First-principles data

Crystal	Symmetry	Case	Theory	Specific surface energy [J/m²]
Zn₃S₂Se (11-20)	P3m1, trigonal	d_slab = 3.9 Å	PET-OMat-S (machine-learned potential)	0.27